Computed values

Formula, Space group, System, Method, Remark, Result
Mo3Al, Pm-3n, "Co on Al's site, rich limits set by the pure elements or spontaneous vacancies, ignoring other compounds", optB86b-vdW on r²SCAN geometries, not checked against measurements, "Co impurity formation energy in the Mo-rich limit, referenced to bulk Co 0.52 eV; Co impurity formation energy in the Al-rich limit, referenced to bulk Co 1.43 eV"
Ir_i in amorphous Y2Si2O7, -, "total charge -1, EF halfway between the band edges, sample mean over cells with the metal at each cell's lowest-energy site", r²SCAN+rVV10 on r²SCAN geometries, not checked against measurements; a learned potential made the glass; the glass settled further in some cells, solution energy referenced to bulk Ir 4.47 eV; formation energy with μ_Ir set to the energy of an isolated Ir atom -3.11 eV
OsAl, "Pm-3m, #221", point defect Sn_Os, r2SCAN, not checked against measurements, "Sn impurity formation energy, referenced to bulk Sn and bulk Os 1.24 eV"
Ni, Fm-3m, "interstitial P, ferromagnetic, most stable site, P next to 6 Ni, P taken from P2 gas", PBEsol on rescaled RPBE geometries, not checked against measurements, solution energy without ZPE correction 0.09 eV; dissolution energy with RPBE zero-point correction 0.15 eV
Ni3Si, "Pm-3m, #221", point defect Sn_Ni, r2SCAN, not checked against measurements, "Sn impurity formation energy, referenced to bulk Sn and bulk Ni 1.97 eV"
NbB2, "P6/mmm, #191", "F bound to the B vacancy, F 1-fold coordinated to B, vacancy creation included, F from HF precursor giving off H2, B removed to its elemental phase", r²SCAN+rVV10 on rescaled r²SCAN geometries, "not checked against measurements; the real crystal is probably full of vacancies, unlike this ideal one", solution energy without ZPE correction 4.03 eV; impurity solution energy after r2SCAN zero-point correction 3.99 eV
Ti, "P63/mmc, #194", "point defect He_i, lowest-energy site, relative to He gas", RPBE on rescaled r²SCAN geometries, not checked against measurements, solution energy without ZPE correction 2.99 eV; impurity solution energy after r2SCAN zero-point correction 3.09 eV
TiB2, "P6/mmm, #191", point defect Ge_Ti, RPBE on r²SCAN geometries, not checked against measurements; may not be converged with the cell's size, "Ge impurity formation energy, referenced to bulk Ge and bulk Ti 6.90 eV"
IrSi, "Pnma, #62", point defect In_Ir, r2SCAN, not checked against measurements, "In impurity formation energy, referenced to bulk In and bulk Ir 1.81 eV"
PtAl2, "Fm-3m, #225", point defect Fe_Al, r2SCAN, not checked against measurements, "Fe impurity formation energy, referenced to bulk Fe and bulk Al 1.68 eV"
Ru_i in amorphous CaMgSi2O6, -, "total charge -1, EF halfway between the band edges, sample mean over cells with the metal at each cell's lowest-energy site", DD-PBE0 on r²SCAN geometries, not checked against measurements; a learned potential made the glass, formation energy with μ_Ru set to the energy of an isolated Ru atom 0.03 eV
Pd2Si, P-62m, "B trapped at a vacancy of Pd, the lowest of the inequivalent Pd sites, B next to 2 Si and 4 Pd, including the vacancy's formation, B taken from α-rhombohedral B, removed Pd referred to the pure element", RPBE on rescaled r²SCAN geometries, not checked against measurements; a site further from the vacancy may bind it more, solution energy without ZPE correction 2.48 eV
V2N, "P-31m, #162", point defect Fe_i, optB86b-vdW on r²SCAN geometries, not checked against measurements, solution energy of Fe relative to bulk Fe 3.23 eV
Ti2AlC, "P63/mmc, #194", "Cl bound to the Al vacancy, Cl coordination: 6 Ti + 6 Al, incl. E_f of the Al vacancy, μ_Cl from Cl2(g), μ_Al from elemental Al", r²SCAN+rVV10 on rescaled r²SCAN geometries, not checked against measurements, solution energy without ZPE correction -0.02 eV; impurity solution energy after r2SCAN zero-point correction -0.01 eV
TaB2, "P6/mmm, #191", point defect Li_Ta, r2SCAN, not checked against measurements; the ideal crystal is unstable in this method, "Li impurity formation energy, referenced to bulk Li and bulk Ta -0.76 eV"
TaN, "P-62m, #189", "I bound to the N vacancy, I coordination: 5 Ta + 6 N, incl. E_f of the N vacancy, μ_I from I2(g), μ_N from elemental N", PBEsol on rescaled r²SCAN geometries, "not checked against measurements; the small cell strains the trapped impurity, raising its energy", solution energy without ZPE correction 12.28 eV; impurity solution energy after r2SCAN zero-point correction 12.32 eV
TiSi, "Pnma, #62", "point defect Pd_Si, element-rich limits at μi = μi(pure element) or where a vacancy formation energy reaches zero, other compounds neglected", r2SCAN, not checked against measurements, "Pd impurity formation energy in the Ti-rich limit, referenced to bulk Pd -0.42 eV; Pd impurity formation energy in the Si-rich limit, referenced to bulk Pd 1.19 eV"
Ti2CN, "I41/amd, #141", "point defect Ge_N, atomically ordered alloy", r2SCAN, not checked against measurements, "Ge impurity formation energy, referenced to bulk Ge and N2 6.62 eV"
Ru2Al3, "I4/mmm, #139", "S bound to the Al vacancy, energetically preferred Al site, S adjacent to 4 Ru and 5 Al, includes forming the vacancy, sulfur uptake from H2S giving off H2, removed atom going to pure aluminum", RPBE on rescaled r²SCAN geometries, not checked against measurements, solution energy without ZPE correction 1.12 eV; impurity solution energy after r2SCAN zero-point correction 1.05 eV
Be_i in amorphous TaC, -, "inserted into the largest voids, then relaxed, average over sites", RPBE on r²SCAN geometries, not checked against measurements; a learned potential made the glass; the glass settled further at some sites, solution energy referenced to bulk Be -0.49 eV
Ta2AlC, P63/mmc, Be on C's site, r2SCAN, not checked against measurements, "Be impurity formation energy, referenced to bulk Be and diamond 2.46 eV"
ZrSi2, "Cmcm, #63", point defect Pt_Zr, RPBE on r²SCAN geometries, not checked against measurements, "Pt impurity formation energy, referenced to bulk Pt and bulk Zr 2.30 eV"
NiSi2, "Fm-3m, #225", point defect Ir_Si, optB86b-vdW on r²SCAN geometries, not checked against measurements; may not be converged with the cell's size, "Ir impurity formation energy, referenced to bulk Ir and bulk Si -0.53 eV"
excess Y atom dissolved in OSG (SiCOH) with 1 methyl : 3 Si, -, "total charge +1, EF halfway between the band edges, sample mean over cells with the metal at each cell's lowest-energy site", r2SCAN, not checked against measurements; the glass is a bond-switching model, solution energy referenced to bulk Y -0.92 eV; formation energy with μ_Y set to the energy of an isolated Y atom -5.03 eV